compound  space group  functional  calculated band gap [eV]  measured
BaSrCl4  R-3m  vdW-DF3-opt1  5.23  -
MoGe2  P6222  PBEsol+DMFT  0.00  MoGe2 (phase not stated): band gap 0 eV (metallic, no gap)
Mn2N  P63/mmc  HSE12s  0.00  -
ScRhGa  P-6m2, #187  hybrid DFT (HSE06)  0.00  -